Simulation summary

An O atom (bonded to 2 In, 1 Ga and 1 Zn; 2.94 Å from the defect) at an O vacancy holding one H (charge +1; as H on metal; the missing O was bonded to 3 In and 1 Zn; nearest metals Zn at 2.1 Å, In at 2.1 Å, In at 2.6 Å, In at 2.8 Å and Ga at 3.0 Å) in amorphous InGaZnO4 was studied in HSE06 on r2SCAN geometries (remark: such values missed their lab check; a learned potential made the glass; the structure isn't a minimum in HSE06), where its NQCC C_Q for ¹⁷O equals 2.16 MHz.